Computed values

Within r²SCAN+rVV10, P63/mmc BN(0001) on F-43m GaP(110) is found to have a work of separation of 0.262 J/m², a shortest distance across of 3.40 Å and an interface dipole of -0.240 eV.
a film of cubic KF (100) on orthorhombic Cd₂GeAs₄ (001) was studied in r²SCAN+rVV10, where its work of separation equals 0.176 J/m², its shortest distance across equals 3.49 Å and its interface dipole equals -0.309 eV.
Within r²SCAN+rVV10, I4/mmm In(101) on Fd-3m Ag2MoO4(111) (remark: this method failed a lab check: work of separation) is found to have a work of separation of 1.30 J/m².
Within r²SCAN+rVV10, a film of hexagonal Hf (101̄0) on orthorhombic MgSiN₂ (100) (remark: this method failed a lab check: work of separation) is found to have a work of separation of 3.66 J/m².